DFT results

- GaAlSb2 [Pmm2]: DFT (LDA) theoretical largest gap near EF 0.473 eV, theoretical HOMO-LUMO gap 0.473 eV
- ordered Cd₀.₈Hg₀.₂S₀.₆Te₀.₄ [Cm, #8]: DFT-HSE06 theoretical largest gap near EF 0.356 eV, theoretical HOMO-LUMO gap 0.356 eV
- LaCo₂BP [I4mm, #107]: DFT (LDA) average DOS within approximately ±0.4 eV of the Fermi level 0.626 states/eV per atom
- Au4In3Sb3 [P3m1], Cd substituting for Au (site 3 of 4), 8.33% Cd: OFR2 (remark: doubtful) average DOS within approximately ±0.4 eV of the Fermi level 0.372 states/eV per atom